Relaxed structures from a DFT study of the reaction O-H* + SiH2Cl2 → O-SiH2Cl* + HCl (first ligand exchange) on hydroxylated bixbyite In2O3(111), with 3.4 bridging OH per nm²

They can include metastable forms, forms that only their symmetry keeps from distorting, and reference structures, such as a clean host or a free molecule. Many lattices were held, and may come from another functional. Learned potentials proposed many of the starting structures, and made any amorphous part.

A slab (1 Cl, 13 H, 48 In, 78 O and 1 Si atoms), relaxed in r2SCAN+rVV10 with the first 49 atoms held:
141
Lattice="14.3236 0 0 -7.1618 12.4046 0 0 0 25" pbc="T T F"
H 4.276 0.312 6.001
H 11.913 3.546 6
H 5.291 8.563 6
H 0.086 6.326 6.257
H -1.729 9.163 6.256
H 1.632 9.319 6.257
O 4.125 0.157 6.938
O 12.12 3.493 6.937
O 5.232 8.755 6.94
O -0.043 6.332 7.211
O 1.694 9.202 7.21
O -1.659 9.272 7.21
O 3.449 5.996 7.622
O -3.696 6.416 7.621
O 0.241 12.394 7.621
O 8.838 3.029 7.812
O 5.363 3.233 7.812
O 7.277 6.14 7.812
O 10.528 0.13 7.859
O 2.008 3.218 7.858
O 8.942 9.052 7.859
In -1.904 5.331 8.169
In 3.492 8.091 8.17
In -1.595 11.385 8.169
In 3.666 1.933 8.328
In 7.031 1.986 8.265
In 10.812 2.209 8.328
In 9.084 5.096 8.264
In 5.364 5.319 8.264
In 7 8.26 8.328
In -0.003 8.269 8.389
In 1.7 5.216 8.525
In -3.497 8.32 8.525
In 1.79 11.269 8.525
In 0.347 2.245 8.673
In -5.394 10.978 8.673
In 5.04 11.583 8.672
O 1.87 0.644 8.817
O 12.826 1.298 8.816
O 6.782 10.46 8.818
O -0.257 4.351 9.133
O 3.517 10.007 9.134
O -3.268 10.448 9.133
O 5.279 0.783 9.196
O 11.002 4.181 9.196
O 5.198 7.437 9.195
O -1.653 7.294 9.305
O 1.667 7.327 9.305
O -0.021 10.185 9.306
O 7.318 2.252 10.333
O 5.451 4.941 10.333
O 8.721 5.213 10.338
O 10.55 1.842 10.535
O 3.477 2.346 10.533
O 7.45 8.216 10.535
O 1.94 4.88 10.697
O -3.907 8.28 10.699
O 1.962 11.646 10.704
O 0.29 2.02 10.856
O -5.561 11.142 10.859
O 5.259 11.645 10.859
In 2.055 0.874 11.184
In 5.407 1.293 11.206
In 12.538 1.345 11.173
In 10.502 4.052 11.214
In 5.564 7.069 11.212
In 6.887 10.185 11.183
In -0.001 4.14 11.325
In -3.579 10.333 11.327
In 3.569 10.328 11.332
In 7.162 4.135 11.383
In 8.76 1.201 11.48
In 3.818 4.22 11.479
In 1.788 6.927 11.466
In 8.904 6.989 11.483
In -2.056 7.391 11.466
In 0.268 10.486 11.467
O -0.293 6.251 11.791
O 1.891 9.02 11.798
O -1.606 9.529 11.79
O -1.935 3.386 11.962
O 5.192 9.037 11.96
O -3.264 12.386 11.967
O 6.868 0.062 12.127
O 3.768 6.417 12.142
O 10.845 5.93 12.154
O 5.6 3.041 12.397
O 8.892 3.323 12.4
O 6.993 6.034 12.399
O 12.653 0.939 13.322
O 1.647 0.98 13.337
O 7.18 10.48 13.34
O 9.119 0.835 13.503
O 0.265 3.939 13.51
O 3.325 4.066 13.488
O 9.026 7.484 13.492
O -3.88 10.201 13.516
O 3.603 10.656 13.53
O 1.493 6.969 13.82
O -1.856 7.624 13.833
O 0.373 10.245 13.789
In -0.343 6.029 13.985
In 2.089 9.07 14.007
In -1.759 9.687 13.984
In -1.693 3.056 14.13
In 5.368 9.397 14.131
In -3.678 12.343 14.136
In 7.161 12.401 14.242
In 7.288 0.029 14.306
In 3.504 6.047 14.352
In -3.666 6.348 14.359
In 10.858 0.181 14.452
In 1.89 2.93 14.499
In 8.962 2.954 14.484
In 5.228 3.165 14.476
In 7.285 6.286 14.48
In 8.758 9.295 14.503
O -2.003 5.053 14.814
O 3.805 8.123 14.778
O -1.788 11.612 14.817
O 7.047 2.119 14.92
O 8.963 5.046 14.932
O 5.474 5.23 14.93
O 3.674 1.833 15.083
O 10.895 2.256 15.067
O 6.921 8.299 15.089
O 0.02 1.938 15.436
O -5.499 11.408 15.441
O 5.449 11.475 15.44
O 2.165 4.785 15.726
O -4.096 8.129 15.733
O 1.913 11.959 15.812
H -0.13 1.946 16.388
H 5.498 11.368 16.398
H -5.421 11.526 16.395
H 2.335 4.763 16.673
H -4.212 7.985 16.677
Cl 1.231 9.153 16.813
Si 1.827 11.15 17.185
H 3.146 11.004 17.848
H 0.802 11.639 18.129

A slab (1 Cl, 13 H, 48 In, 78 O and 1 Si atoms), relaxed in r2SCAN+rVV10 with the first 49 atoms held:
141
Lattice="14.3236 0 0 -7.1618 12.4046 0 0 0 25" pbc="T T F"
H 4.276 0.312 6.001
H 11.913 3.546 6
H 5.291 8.563 6
H 0.086 6.326 6.257
H -1.729 9.163 6.256
H 1.632 9.319 6.257
O 4.125 0.157 6.938
O 12.12 3.493 6.937
O 5.232 8.755 6.94
O -0.043 6.332 7.211
O 1.694 9.202 7.211
O -1.659 9.272 7.21
O 3.449 5.996 7.622
O -3.697 6.417 7.621
O 0.241 12.394 7.621
O 8.838 3.029 7.812
O 5.363 3.233 7.812
O 7.277 6.14 7.812
O 10.528 0.131 7.859
O 2.008 3.218 7.858
O 8.942 9.053 7.859
In -1.904 5.331 8.169
In 3.492 8.091 8.17
In -1.595 11.385 8.169
In 3.666 1.933 8.328
In 7.031 1.986 8.265
In 10.812 2.209 8.328
In 9.084 5.096 8.264
In 5.364 5.319 8.264
In 7 8.26 8.328
In -0.003 8.269 8.389
In 1.7 5.216 8.525
In -3.497 8.32 8.525
In 1.79 11.269 8.525
In 0.347 2.245 8.673
In -5.394 10.978 8.673
In 5.04 11.583 8.672
O 1.87 0.644 8.817
O 12.826 1.298 8.816
O 6.782 10.46 8.818
O -0.257 4.351 9.133
O 3.517 10.007 9.134
O -3.268 10.448 9.133
O 5.279 0.783 9.196
O 11.002 4.181 9.196
O 5.197 7.437 9.195
O -1.653 7.294 9.305
O 1.667 7.327 9.305
O -0.021 10.185 9.306
O 7.332 2.233 10.344
O 5.454 4.938 10.333
O 8.724 5.189 10.347
O 3.473 2.357 10.527
O 7.455 8.206 10.531
O 10.544 1.831 10.561
O 1.939 4.888 10.696
O -3.906 8.273 10.698
O 1.958 11.652 10.72
O -5.557 11.143 10.848
O 0.294 2.025 10.851
O 5.264 11.645 10.855
In 2.054 0.875 11.171
In 5.393 1.315 11.191
In 12.546 1.344 11.174
In 10.497 4.032 11.217
In 5.569 7.069 11.214
In 6.893 10.18 11.18
In 0.002 4.148 11.319
In -3.58 10.333 11.32
In 3.575 10.33 11.338
In 7.162 4.117 11.384
In 3.813 4.233 11.477
In 1.786 6.938 11.467
In 8.906 6.976 11.481
In -2.06 7.386 11.465
In 0.269 10.483 11.467
In 8.768 1.183 11.555
O -0.29 6.259 11.79
O 1.881 9.031 11.804
O -1.6 9.533 11.788
O -1.926 3.392 11.948
O 5.2 9.037 11.963
O -3.265 12.392 11.958
O 6.85 0.073 12.106
O 3.764 6.426 12.135
O 10.843 5.913 12.153
O 5.59 3.044 12.402
O 8.89 3.266 12.421
O 6.995 6.017 12.397
O 12.679 0.947 13.318
O 1.645 1 13.317
O 7.214 10.476 13.311
O 0.27 3.959 13.503
O 3.315 4.092 13.487
O 9.028 7.467 13.488
O -3.89 10.188 13.484
O 3.599 10.672 13.512
O 9.056 0.747 13.665
O 1.489 7.001 13.824
O -1.864 7.625 13.817
O 0.357 10.288 13.823
In -0.336 6.047 13.987
In 2.093 9.105 14.014
In -1.782 9.681 13.978
In -1.677 3.079 14.113
In 5.376 9.419 14.141
In -3.726 12.35 14.121
In 7.113 0.089 14.242
In -7.136 12.397 14.232
In 3.498 6.079 14.35
In 10.657 6.34 14.358
In 10.933 0.185 14.484
In 1.882 2.951 14.503
In 8.95 2.953 14.514
In 5.191 3.203 14.478
In 7.281 6.29 14.478
In 8.757 9.289 14.481
O -1.99 5.073 14.82
O 3.806 8.142 14.772
O -1.869 11.605 14.812
O 7.003 2.156 14.923
O 8.953 5.046 14.938
O 5.461 5.256 14.934
O 10.903 2.302 14.993
O 3.657 1.846 15.077
O 6.928 8.299 15.078
O 0.032 1.948 15.427
O -5.457 11.417 15.418
O 5.586 11.4 15.371
O 2.158 4.81 15.72
O -4.084 8.142 15.717
H 5.406 11.354 16.318
H -0.114 1.956 16.381
H -5.389 11.545 16.371
O 3.019 11.892 16.351
H 0.447 12.002 16.382
H 2.304 4.805 16.671
H -4.209 8.005 16.661
Cl 1.353 9.352 16.816
Si 1.682 11.432 17.028
H 1.578 11.644 18.485
